- Ta3B4 (space group Immm, #71): rev-vdW-DF2 DOS within ~0.4 eV of E_F 0.274 states/eV per atom
- BaCaTi2O6 (space group Pmm2, #25): hybrid DFT (HSE06) average volume per atom 12.2 Å^3/atom
- Ca2HfIr3 (space group P63/mmc), (10-10) surface, 9.8 Å film: hybrid DFT (HSE06) work function φ 3.20 eV
- Pt10CdSbSi2 (space group I4/mmm, #139): r2SCAN+rVV10+SOC DOS within ~0.4 eV of E_F 0.301 states/eV per atom, excess enthalpy over a mechanical mixture of P4/mmm Pt5CdSi and P4/mmm Pt5SbSi -42.32 meV per atom
- BaSrCo4O6 (space group C2/m, #12): r2SCAN+rVV10 largest local spin magnetic moment μ_spin 0.919 μ_B
- orthorhombic-I ZrO2 (space group Pbca), (010) surface, 10.0 Å film: hybrid DFT (HSE06) electron affinity (EA) 2.98 eV [experiment: ZrO2 (phase not stated): electron affinity = 2.07 eV]
- MgPt5Pd2 (space group C2/m, #12), Ag atom occupying a Pd lattice site, 1 of 8 replaced: DFT (r2SCAN) substitution energy E_sub 0.18 eV
- In3Bi3Se8 (space group R-3m, #166), Te atom occupying a Bi lattice site, 1 of 6 replaced: r2SCAN+SOC DOS within ~0.4 eV of E_F 0.271 states/eV per atom
- (010) Bi2InS4I surface (space group C2/m, #12), slab thickness = 9.8 Å: DFT-LDA IP 5.73 eV
- Co3Ag2Cu3 (space group Cm, #8), neutral Co antisite on the Ag site (site 2 of 2), 24-atom supercell: HSE12 DOS within ~0.4 eV of E_F 0.234 states/eV per atom
- Heusler ScCu2Ga, W atom occupying a Sc lattice site, 1 of 8 replaced: HSEsol DOS within ~0.4 eV of E_F 0.235 states/eV per atom
- Ba2IrAgN (space group P4/mmm), P substituting for N, 1 in 6: DFT (PBEsol) DOS within ~0.4 eV of E_F 0.386 states/eV per atom
- Pt5Cu4 (space group P1, #1), Zn atom occupying a Cu lattice site (site 1 of 4), 1 of 16 replaced: DFT (r2SCAN) DOS within ~0.4 eV of E_F 0.732 states/eV per atom
- (110) chalcopyrite GaAlAs2 surface, slab thickness = 14.0 Å: hybrid DFT (HSE06) mean distance to the closest neighbouring atom 2.444 angstrom, geometric slab thickness excluding atomic radii 12.51 angstrom, shortest interatomic distance 2.419 angstrom
- InGa3P3As (space group Amm2, #38), Ge atom occupying a Ga lattice site (next to 1 As and 3 P), 1 of 12 replaced: DFT (r2SCAN) a 3.979 angstrom, cell parameter along the b axis 8.000 angstrom, c-axis lattice parameter 11.26 angstrom, mean dopant-site bond length (CN = 4) 2.442 angstrom, atomic volume change ΔΩ/Ω_0 0.870 %
- Co3GaC (space group Pm-3m, #221), Si atom occupying a C lattice site, 1 of 7 replaced: SOGGA DOS within ~0.4 eV of E_F 0.978 states/eV per atom
- Zr3SnO8 (space group P-43m, #215), Ga atom occupying a Sn lattice site, 1 of 4 replaced: DFT-LDA cell spin magnetic moment 1 μ_B, largest local spin magnetic moment μ_spin 0.084 μ_B
- YZnSn2 (space group P4/nmm), (100) surface, 8.6 Å film: PET-MAD-S 1.6 (machine-learned potential) γ_surf 0.96 J m-2
- ScOsGe (space group P-62m, #189), As atom occupying a Ge lattice site (next to 6 Os and 3 Sc), 1 of 9 replaced: AM05 (remark: doubtful: it includes the strain energy of another functional's geometry) substitution energy E_sub 0.22 eV
- Y2Al (space group Pnma, #62): PET-OMat-S (machine-learned potential) average volume per atom 26.6 Å^3/atom
- Ni3Cu2Ga (space group Cmmm, #65), neutral vacancy on the Ni sublattice (next to 6 Cu, 2 Ga and 4 Ni), 36-atom supercell: DFT (PBEsol) DOS within ~0.4 eV of E_F 0.716 states/eV per atom
- Ca5MnP4 (space group Cm), (010) surface, 4.0 Å film: DFT (PBEsol) (remark: not the ground state) electron affinity (EA) 2.40 eV
- BeHgZnS3 (space group Imm2, #44), P atom occupying a S lattice site (next to 2 Be), 1 of 15 replaced: hybrid DFT (HSE06) calculated largest gap near E_F 1.371 eV, calculated HOMO-LUMO gap 0.746 eV, cell spin magnetic moment 1 μ_B, largest local spin magnetic moment μ_spin 0.259 μ_B
- TaNb4VC3 (space group P3m1, #156), Ge atom occupying a C lattice site (next to 3 Nb and 3 V), 1 of 12 replaced: DFT (PBEsol) DOS within ~0.4 eV of E_F 0.601 states/eV per atom